{"formula": "Co3 Li2 Mg1 O8", "sg": "C2/m", "xc": "r2SCAN+U", "remark": "the magnetic order is undecided", "magnetic moment per atom [μB per atom]": 0.07}
{"formula": "Hg1 Te4 Ti1 Tl2", "sg": "I-42m", "xc": "r2SCAN+rVV10", "magnetic moment per atom [μB per atom]": 0.00}
{"formula": "Cr1 Cs1 F5 Sr1", "sg": "I4/mmm", "xc": "r2SCAN+U+rVV10", "magnetic moment per atom [μB per atom]": 0.00}
{"formula": "Sr2VO(PO4)2", "sg": "Cc", "xc": "r2SCAN+U", "remark": "the magnetic order is undecided", "magnetic moment per atom [μB per atom]": 0.07}